Simulation summary

Calculations on Pd2Pb [Pnma] with PET-MAD-S 1.6 (machine-learned potential) yield a bulk modulus K of 99 GPa.
With PET-OMat-S (machine-learned potential), we obtain for tetragonal VMoNi12InGa [No. 107] a bulk modulus K of 188 GPa.
With Stillinger-Weber (force field), we obtain for orthorhombic Cd2ZnS2Te [No. 44] a bulk modulus K of 65 GPa.
Calculations on tetragonal Mn3Co7 [No. 123] with MEAM (force field) (remark: not the ground state) yield a bulk modulus K of 183 GPa.
With PBEsol, we obtain for monoclinic In4AlP2As3 [No. 8] a bulk modulus K of 63 GPa.
Calculations on rhombohedral TaIrCu3Ni [No. 160] with SevenNet-l3i5 (machine-learned potential) yield a bulk modulus K of 190 GPa.
Calculations on triclinic Mg2Zn3S3O2 [No. 1] with r2SCAN yield a bulk modulus K of 91 GPa.
Calculations on monoclinic Fe2Pd5 [No. 15] with EAM (force field) yield a bulk modulus K of 186 GPa.
With MACE-MPA-0 (machine-learned potential), we obtain for TlIn3ZrTe4 [P-1] a bulk modulus K of 17 GPa.
With PET-OMat-S (machine-learned potential), we obtain for tetragonal TaCoAl2 [No. 123] a bulk modulus K of 162 GPa.
Calculations on rhombohedral CuGaSi2O6 [No. 146] with MACE-MPA-0 (machine-learned potential) yield a bulk modulus K of 184 GPa.
With rigid-ion Morse (force field), we obtain for ZnSnO3 [R32] a bulk modulus K of 160 GPa.
Calculations on orthorhombic HfZrAs2S2 [No. 44] with MACE-MPA-0 (machine-learned potential) yield a bulk modulus K of 96 GPa.
Calculations on monoclinic Cr3Pd7 [No. 12] with PET-OMat-S (machine-learned potential) (remark: not the ground state) yield a bulk modulus K of 137 GPa.
With PBEsol, we obtain for BaCa2Mg2Sn2 [R-3m] a bulk modulus K of 33 GPa.
Calculations on tetragonal Pd2MgAl [No. 123] with PBEsol yield a bulk modulus K of 138 GPa.